| formula | space group | functional | calculated electronic band gap [eV] | observed |
|---|---|---|---|---|
| trigonal Al3NAs2 | P3m1 | revPBE | 0.00 | - |
| A-type Y2O3 | P-3m1 | DFT (LDA) | 4.01 | Y2O3 (Ia-3): band gap 5.6 eV (approximate value) |